First-principles data

When Ga₄AsP₃ (space group Amm2) is calculated with r2SCAN+rVV10, the net magnetic moment μ is 0.00 μB per atom.
We ran DFT-r2SCAN on In₄Pd₂Y (space group P4/mmm) and found that its net magnetic moment μ is 0.00 μB per atom.
We ran r2SCAN+rVV10 on OsTa₈ (space group R-3) and found that its net magnetic moment μ is 0.00 μB per atom.
We ran DFT-r2SCAN on Ba5As2O2 (space group P4/mmm) and found that its net magnetic moment μ is 0.00 μB per atom.
We ran DFT-PBEsol on Ni₄Zr₃As₄ (space group Pm) and found that its net magnetic moment μ is 0.00 μB per atom.
We ran r2SCAN+rVV10 on BiCdPt (space group F-43m) and found that its net magnetic moment μ is 0.00 μB per atom.
We ran DFT-r2SCAN on AlTi₄ (space group Imma) and found that its net magnetic moment μ is 0.00 μB per atom.
When Ba2PdGa (space group R3m) is calculated with rev-vdW-DF2, the net magnetic moment μ is 0.00 μB per atom.
When Mn₂LaRaO₆ (space group P4/mmm) is calculated with r2SCAN+U, the net magnetic moment μ is 0.70 μB per atom.
When L12 Ni₃Fe (space group Pm-3m) is calculated with DFT-r2SCAN, the net magnetic moment μ is 1.33 μB per atom. In the lab, it shows a saturation moment per atom of 1.2 μB (Cu3Au type, ordered, approximate).
We ran r2SCAN+rVV10 on AgInTeSe (space group Cc) and found that its net magnetic moment μ is 0.00 μB per atom.
We ran DFT-r2SCAN on Ga₃Zr₂ (space group Fdd2) and found that its net magnetic moment μ is 0.00 μB per atom.
We ran DFT-r2SCAN on NbPd6Au (space group P4/mmm) and found that its net magnetic moment μ is 0.00 μB per atom.
When Mg4Te3S (space group R3m) is calculated with r2SCAN+rVV10, the net magnetic moment μ is 0.00 μB per atom.
We ran DFT-r2SCAN on AgPr₂Si₃ (space group Imm2) (remark: 4f moments left out) and found that its net magnetic moment μ is 0.00 μB per atom.
When Na₂MgC₂O₆ (space group R-3) is calculated with DFT-HSE06, the net magnetic moment μ is 0.00 μB per atom.
When CoFe₃ (space group P4/mmm) is calculated with DFT-r2SCAN, the net magnetic moment μ is 2.44 μB per atom. Measurements on CoFe3 (phase not stated) find a saturation moment per atom of 2.5 μB (approximate peak value of Fe-Co alloys near this composition).
When SiSeS (space group P2₁/c) is calculated with B3LYP, the net magnetic moment μ is 0.00 μB per atom.
When CdSiN2 (space group Pna21) is calculated with r2SCAN+D4, the net magnetic moment μ is 0.00 μB per atom.
When Mn₈H₅ (space group P-3m1) is calculated with DFT-r2SCAN, the net magnetic moment μ is 0.00 μB per atom.
When Ga2SiTe (space group P-4m2) is calculated with DFT-HSE06, the net magnetic moment μ is 0.00 μB per atom.
When V₂CrS₄ (space group C2/m) is calculated with revTPSS, the net magnetic moment μ is 0.00 μB per atom.
We ran r2SCAN+rVV10 on CaRh2O4 (space group Pnma) and found that its net magnetic moment μ is 0.00 μB per atom.
We ran DFT-PBEsol on LaRuSi3 (space group I4mm) and found that its net magnetic moment μ is 0.00 μB per atom.
We ran DFT-r2SCAN on CdAg₂GeTe₄ (space group I-42m) and found that its net magnetic moment μ is 0.00 μB per atom.
When Sn₃InMg₂ (space group Cmmm) is calculated with DFT-r2SCAN, the net magnetic moment μ is 0.00 μB per atom.
When Gd₃ONSe₂ (space group C2/m) is calculated with DFT-r2SCAN (remark: the magnetic order is undecided), the net magnetic moment μ is 0.00 μB per atom.
When SnBa₃Br₂ (space group Immm) is calculated with r2SCAN+rVV10, the net magnetic moment μ is 0.00 μB per atom.
When SnScNaO₄ (space group Pmc2₁) is calculated with HSEsol, the net magnetic moment μ is 0.00 μB per atom.
When Ca3Rh4Ge4 (space group I-43m) is calculated with DFT-r2SCAN, the net magnetic moment μ is 0.00 μB per atom.
When Ga₂C₄As₂N₂H₁₆S₇ (space group C2/c) is calculated with r2SCAN+rVV10, the net magnetic moment μ is 0.00 μB per atom.
We ran r2SCAN+rVV10 on Ba2As (space group R-3m) (remark: the magnetic order is undecided) and found that its net magnetic moment μ is 0.30 μB per atom.